Simulation summary

Y3Ru2Ni [P4/mmm] by LDA (remark: doubtful: it includes the strain energy of another functional's geometry) => formation energy -0.31 eV atom⁻¹
MgZrGa₆ [P4/mmm, no. 123] by PBEsol => K_0 81 GPa
chalcopyrite CdSiAs₂ by B3LYP+SOC => lowest Γ-point phonon frequency excluding acoustic modes (imaginary reported as negative) 56.38 cm^-1
AuCoP [P4/nmm, no. 129], fixed RhCoP cell by LDA => density of electronic states g(E) within roughly 0.2 eV on either side of the Fermi level 0.743 states/eV per atom
GeSi₄ [C2/m, no. 12] by r2SCAN => lowest Γ-point phonon frequency excluding acoustic modes (imaginary reported as negative) 100.9 cm^-1, Tr(κ_L)/3 at 300 K 57.81 W/(m·K), isotropic average of the lattice thermal conductivity tensor at 300 K in the absence of isotopic disorder 64.39 W/(m·K); vs experimental value: Si0.8Ge0.2 (alloy, Fd-3m): thermal conductivity 9 W/(m K) (298 K, bulk alloy, approximate)
NaCaScF6 [P3] by PBEsol => computed minimum direct energy gap 6.506 eV
In₃GaAs₂Sb₂ [Pmm2, no. 25] by PBEsol => lowest Γ-point phonon frequency excluding acoustic modes (imaginary reported as negative) 40.42 cm^-1, Tr(κ_L)/3 at 300 K 9.172 W/(m·K), isotropic average of the lattice thermal conductivity tensor at 300 K in the absence of isotopic disorder 9.203 W/(m·K)
La₂YNi₂ [Cmmm, no. 65] by MACE-MPA-0 (machine-learned potential) (remark: without LO-TO splitting) => ω_max(Γ) 136 cm^-1
GeSe₂ [I4/mcm, no. 140] by r2SCAN => atomic volume 22.5 A^3/atom
Ta₅Fe [P4/mmm, no. 123], -1.2% isotropic strain within the (100) plane by HSEsol => computed E_gap 0.00 eV
Ti₃Cu [Pm-3n, no. 223] by PET-MAD-S 1.6 (machine-learned potential) => K_0 120 GPa
Ta₂CuCS₂ [P3m1, no. 156] by PBEsol => intrinsic resistivity at 300 K 40.0 μΩ cm
Pd3Au [I4/mmm] by EAM (force field) => lowest Γ-point phonon frequency excluding acoustic modes (imaginary reported as negative) 113.8 cm^-1
Ag₂InAlS₂Se₂ [P1, no. 1] by HSE06 => formation energy -0.69 eV atom⁻¹
NaLaVO₄ [P4/nmm, no. 129], ε = -2.25% along [001], all other strain components zero by TM (remark: not the ground state; doubtful: the gap is so narrow that the bands may be crossed or inverted) => computed E_gap 0.12 eV
Ca₂HfZrP₄ [P2/m, no. 10] by HSE06 => density of electronic states g(E) within roughly 0.2 eV on either side of the Fermi level 0.067 states/eV per atom